r2SCAN+rVV10 with HSE06 band edges predicts that the TaIr$_3$ (100)/TaRuSb (100) interface (remark: this method failed a lab check: a barrier's change between two metals on one substrate) has an electron barrier height of 0.71 eV and a hole barrier height of 0.54 eV.

r2SCAN+rVV10 with HSE06 band edges gives the Nb$_3$Te (110)/PtO$_2$ (010) interface (remark: this method failed a lab check: a barrier's change between two metals on one substrate) an electron barrier height of 0.77 eV and a hole barrier height of 1.34 eV.

r2SCAN+rVV10 with HSE06 band edges predicts that P63/mmc La(0001) on R3c LiTaO3(11-20) (remark: this method failed a lab check: a barrier's change between two metals on one substrate) has an electron barrier height of 0.52 eV and a hole barrier height of 4.73 eV.

r2SCAN+rVV10 with HSE06 band edges predicts that P-421c Pd4Se(110) on R-3m RbLaS2(0001) (remark: this method failed a lab check: a barrier's change between two metals on one substrate) has an electron barrier height of 1.30 eV and a hole barrier height of 2.13 eV.

r2SCAN with HSE06 band edges gives VRh deposited on CdZnTe$_2$ (110) (remark: this method failed its lab check) an electron barrier height of 0.38 eV and a hole barrier height of 1.09 eV.

r2SCAN+rVV10 with HSE06 band edges predicts that the RhSi (100)/Si$_2$CN$_4$ (100) interface (remark: this method failed a lab check: a barrier's change between two metals on one substrate) has an electron barrier height of 3.41 eV and a hole barrier height of 2.36 eV.

r2SCAN with HSE06 band edges gives Ni$_3$Si deposited on Si (110), with Pt segregation (remark: this method failed its lab check) an electron barrier height of 0.66 eV and a hole barrier height of 0.46 eV.

r2SCAN with HSE06 band edges gives PtSn$_2$ deposited on InGaP$_2$ (001) (remark: this method failed its lab check) an electron barrier height of 0.97 eV and a hole barrier height of 0.76 eV.

r2SCAN+rVV10 with HSE06 band edges predicts that the LaZn (111)/SiC$_2$N$_4$ (111) interface (remark: this method failed a lab check: a barrier's change between two metals on one substrate) has an electron barrier height of 1.59 eV and a hole barrier height of 3.97 eV.

r2SCAN+rVV10 with HSE06 band edges predicts that P-3m1 Sc2C(0001) on Pnma GeS(100) (remark: this method failed a lab check: a barrier's change between two metals on one substrate) has an electron barrier height of 0.52 eV and a hole barrier height of 1.17 eV.

r2SCAN with HSE06 band edges gives Zn deposited on CdS (10$\bar{1}$0) (remark: this method failed a lab check: a barrier's change between two contacts on one III–V crystal; this method failed a lab check: a barrier's change between two nitrides or other such compounds on Si or Ge) an electron barrier height of 0.25 eV and a hole barrier height of 1.92 eV.

r2SCAN with HSE06 band edges predicts that Sn on O-terminated diamond(110) (remark: this method failed its lab check) has an electron barrier height of 3.85 eV and a hole barrier height of 1.45 eV.